PBE0-D3(BJ)/SMD//B3LYP-D4 gives H₃PO₄ attack on cluster-modeled low-k organosilicate (Si(CH₃)₂(OH)-OSiH₃) in water with Si-O bond rupture (3 further explicit waters, etchant at 1 mol/L, direct path with no adduct) (remark: this method missed its lab check) a Gibbs energy barrier at 25 °C (largest rise from the reactants or any minimum reached first) of 93.4 kJ/mol and a log10 of the Eyring rate per bond in s⁻¹ (25 °C, 1 mol/L of etchant) of -3.6. LC-ωPBE-D3(BJ)/SMD//B3LYP-D4 predicts that the aqueous cleavage of the Si-O bond of Si(OH)3-OSi(OSiH3)3 (a cluster model of SiO2) by HF (3 further explicit waters, etchant at 1 mol/L, an alternative to the lowest path found, associative path) (remark: this method missed its lab check) has a Gibbs energy barrier at 25 °C (largest rise from the reactants or any minimum reached first) of 63.8 kJ/mol.